reaction Ti(N(CH3)2)3Cp(g) + 1/3 Si3H8(g) → TiSi(s) + 3 CH3NCH2(g) + 5/2 C2H4(g) + 1/3 H2(g) | RPBE//rev-vdW-DF2 (remark: this method missed its lab check, putting depositions too far uphill) | reaction energy (electronic): 2.64 eV | reaction free energy at 200 °C with each gas at 1 bar: -0.94 eV | reaction free energy at 300 °C with each gas at 1 bar: -1.63 eV | reaction free energy at 400 °C with each gas at 1 bar: -2.32 eV
h-BN-like Zn<sub>0.67</sub>Mg<sub>0.33</sub>O with 4.17% Si and 4.17% compensating vacancies on the cation sublattice, constrained to be planar, 0 GPa, Zn<sub>28</sub>Mg<sub>16</sub>Si<sub>2</sub>O<sub>48</sub> quasirandom supercell, single configuration | HSE06 on r2SCAN+rVV10 geometries (remark: not checked against measurements) | VBM position with the wurtzite VBM as zero, anion-aligned: 0.01 eV | lowest unoccupied level relative to that of the wurtzite phase, aligned at the anions: 0.07 eV
B incorporated in place of trivalent Si (bonded to three Si) near the interface of the Al<sub>2</sub>O<sub>3</sub>/Si(001) stack, d = 0.9 Å into Si, interface 1: upper Si(001)/Al<sub>2</sub>O<sub>3</sub> | TASK (remark: one site in one model; the same calculation in HSE06 missed its lab check) | Fermi energy relative to the Si VBM at which charge states 0 and -1 are equally stable: 0.70 eV
hafnia, primary knock-on oxygen atom, monoclinic (baddeleyite), β = 99° with a < b < c, 3-coordinated by Hf, N = 192, T = 0 K, recoil direction d = [-0.48 0.21 1], 46° from the direction to a bonded neighbour, 1.1 Å miss distance from the O atom 2.5 Å ahead | r2SCAN molecular dynamics | maximum PKA displacement at a recoil energy of 35.7 eV: 2.54 angstrom | maximum PKA displacement at a recoil energy of 42.8 eV: 4.48 angstrom | maximum PKA displacement at a recoil energy of 51.4 eV: 4.08 angstrom | maximum PKA displacement at a recoil energy of 61.6 eV: 5.74 angstrom | maximum PKA displacement at a recoil energy of 74 eV: 4.55 angstrom
hydrogen transfer to the surface (Si<sub>3</sub>H<sub>8</sub>* → SiH<sub>3</sub>SiHSiH<sub>3</sub>* + H*) on Si-terminated TaSi<sub>2</sub>(10-12) with an initial Si adatom density of 11.8 nm⁻², supercell area of 1.53 nm² | RPBE//rev-vdW-DF2 | reverse activation energy relative to the separately adsorbed products: 1.98 eV | TS energy vs. gas-phase reactant: 1.01 eV
interstitial O near the interface of SiO2 on the polar faces of 4H-SiC, 4.6 Å into the 4H-SiC from interface 1, the Si face, (0001), of 4H-SiC against SiO2, bonded to 1 C + 1 Si at charge 0, bonded to 3 Si at charge -2 | HSE06 hybrid DFT (remark: one site in one model; this method missed its lab check) | ε(0/-2) − E<sub>VBM</sub>, 4H-SiC: 2.92 eV | energy of the 4H-SiC CBM above the 0/-2 transition level: 0.22 eV | E(0/-2) − E<sub>V</sub>, with E<sub>V</sub> of amorphous SiO<sub>2</sub>: 5.03 eV | E<sub>CBM</sub>(a-SiO<sub>2</sub>) − ε(0/-2): 2.45 eV
tetragonal SrTiO3 [I4/mcm], W on Ti's site, charge +1, spin 1/2, about C1 symmetry, nucleus: W with 6 O at 1.88 to 1.97 Å, part of the defect and with the most spin | HSE06 hybrid DFT (remark: some of the distortion may be the host's own) | integrated spin magnetization in the atom's Voronoi volume: 0.438 electrons | s-projected spin magnetization within the atom's PAW sphere: 0.027 electrons | p-orbital spin population in the atom's PAW sphere: 0.002 electrons | d-orbital spin population in the atom's PAW sphere: 0.444 electrons | f-electron spin density integrated over the atomic PAW sphere: 0.001 electrons
amorphous 3:2:1 indium-gallium-zinc oxide, O atom (bonded to 3 In and 1 Ga; 2.53 Å from the defect) at an O vacancy holding one H (charge -1; as H on metal; the missing O was bonded to 2 In and 2 Ga; nearest metals Ga at 1.6 Å, In at 2.1 Å, Ga at 2.2 Å, In at 2.8 Å and Zn at 3.4 Å) | LAK on r2SCAN geometries (remark: such values missed their lab check; a learned potential made the glass; it may ionize in a larger cell; metals trap two of the electrons, and in HSE06 such forms are almost never as stable as charge +1) | ¹⁷O quadrupole coupling C_Q (eQV_zz/h): 2.27 MHz
SiO<sub>2</sub>(101) (α-cristobalite, 4.9 single silanols/nm²), reaction O-GeMe3* + H → O-GeMe2* + CH4 (ligand's removal by a hydrogen atom; following O-H* + GeMe4 → O-GeMe3* + CH4; the grafted Ge is bonded to one O of the surface), cell area 1.63 nm² | RPBE//r2SCAN+rVV10 (remark: not checked against measurements) | activation energy E<sub>a</sub> measured from the adsorbed state: 0.42 eV | energy of the activated complex with the isolated reactants taken as zero: 0.57 eV | backward activation energy from the adsorbed product complex: 1.90 eV | overall E<sub>a</sub> (max. rise from any state to a later state, incl. desorption): 0.57 eV
amorphous Ga2O3, O atom (bonded to 3 Ga at 1.81 to 1.95 Å), defect-free, quenched sample 5 | HSE06 on r2SCAN geometries (remark: such values missed their lab check; a learned potential made the glass) | ¹⁷O quadrupole coupling C_Q (eQV_zz/h): 4.15 MHz
bare bixbyite In2O3(111), surface In atom (bonded to 5 O, and to F of the adsorbate; 1.2 Å below the adsorbate-free surface's top heavy atom; one of 4 alike) beside reacted ClF3 (split into ClF2 (on In and O) and F (on In)), coverage 0.56 per nm² | HSE06 ΔSCF on r2SCAN+rVV10 geometries (remark: its lab check passed, but had no case like this; its calibration, in a metal, may not carry over; other products may be lower) | In 3d5/2 binding energy (referenced to the vacuum level of the adsorbate-free surface, calibrated to one measured line): 449.49 eV
HF<sub>2</sub>⁻-induced splitting of SiH<sub>2</sub>(OH)-SnH<sub>3</sub> (SiGeSn model cluster) at its Si–Sn bond under aqueous conditions, associative attack at 1 molar etchant, with 3 more water molecules included explicitly | r2SCAN-D4/SMD//B3LYP-D4 (remark: this method missed its lab check; no saddle was found, so a constrained structure stands in for it) | Gibbs free energy change at 25 °C from the separated reactants to transition state 1 (Si-F bond-forming step): 46.7 kJ/mol